{"compound": "AgO₃Pd", "space_group": "Cmmm, #65", "method": "r2SCAN meta-GGA", "stiffness matrix element C11 [GPa]": 292, "stiffness matrix element C12 [GPa]": 149, "stiffness matrix element C13 [GPa]": 115, "stiffness matrix element C22 [GPa]": 278, "stiffness matrix element C23 [GPa]": 136, "stiffness matrix element C33 [GPa]": 239}